Calculated properties

We ran DD-RSH-CAM on Re on Si's site in ZrSiO4 (space group I41/amd) and found that its nearest-neighbour Re–O distance, charge state +3 is 1.69 angstrom, its off-center displacement of Re (charge state +3) is 0.01 angstrom, its nearest-neighbour Re–O distance, charge state +2 is 1.73 angstrom, its off-center displacement of Re (charge state +2) is 0.00 angstrom, its nearest-neighbour Re–O distance, charge state +1 is 1.79 angstrom and its off-center displacement of Re (charge state +1) is 0.01 angstrom.